Calculated properties

DFT (r2SCAN) predicts that Sc2PdSi2 in C2/m (+2.4% uniaxial strain along [001], other dimensions held) has an E_strained − E_unstrained of 6.006 meV atom⁻¹ and an applied uniaxial stress (σ > 0 for tension) of 4.532 GPa.